DFT (r2SCAN) run on Ge (Fd-3m), in tension along [110], other stresses relaxed finished: shortest interatomic distance d(Ge–Ge) at the highest stress for pairs that were neighbours before straining = 2.46 Å, maximum Ge-Ge distance at maximum stress among pairs that are neighbors at zero strain = 2.71 Å